[GGA-PBEsol] Mo2CrRuN4 (11-20) surface (P3m1), 5.6 Å film: density of states within about 0.2 eV of the Fermi level = 0.630 states/eV per atom
[DFT-LDA] L12 TiRh3 (111) surface, 13.2 Å film: density of states within about 0.2 eV of the Fermi level = 1.050 states/eV per atom